Within DFT (r2SCAN), Zr3V3SiAs2 (P-62m) (on the lattice of Zr3Ti3SiAs2) is found to have a density of states within about 0.2 eV of the Fermi level of 0.525 states/eV per atom, a spin polarisation near the Fermi level of 8.14 % and a largest spin moment on one atom of 1.560 μB.
rhombohedral praseodymium chromite (No. 167) was studied in DFT (r2SCAN), where its density of states within about 0.2 eV of the Fermi level equals 1.048 states/eV per atom, its spin polarisation near the Fermi level equals 100 % and its largest spin moment on one atom equals 2.361 μB. Measurements on PrCrO3 (orthorhombic perovskite, Pnma) find an ordered moment of 2.5 μB (for Cr, neutron diffraction).
Within DFT (r2SCAN), tetragonal AlMo2Ru (No. 99) (at the lattice parameters of Mo2RuCu) is found to have a density of states within about 0.2 eV of the Fermi level of 0.712 states/eV per atom, a mean Fermi velocity of 3.479 10⁵ m/s, a Drude plasma energy (mean over directions) of 4.567 eV, a Drude plasma energy (in the basal plane) of 4.583 eV, a Drude plasma energy (along c) of 4.534 eV and a resistivity times mean free path, ρλ (mean over directions) of 10.62 10⁻¹⁶ Ω m².
Within HSEsol+SOC, rhombohedral GaHg3La4 (No. 166) is found to have a density of states within about 0.2 eV of the Fermi level of 1.087 states/eV per atom.
Within AM05, tetragonal MoNi2Ru (No. 119) is found to have a density of states within about 0.2 eV of the Fermi level of 1.002 states/eV per atom and a mean Fermi velocity of 2.671 10⁵ m/s.
orthorhombic niobium carbide (No. 63) was studied in r²SCAN+SOC, where its density of states within about 0.2 eV of the Fermi level equals 0.346 states/eV per atom and its mean Fermi velocity equals 5.729 10⁵ m/s.
Within r²SCAN-L, orthorhombic Al4LaNi2Sc (No. 38) is found to have a density of states within about 0.2 eV of the Fermi level of 0.627 states/eV per atom.
WTaRuNi (Pmmm) was studied in DFT (r2SCAN), where its density of states within about 0.2 eV of the Fermi level equals 0.679 states/eV per atom, its mean Fermi velocity equals 5.133 10⁵ m/s, its Drude plasma energy (mean over directions) equals 6.477 eV and its resistivity times mean free path, ρλ (mean over directions) equals 7.224 10⁻¹⁶ Ω m².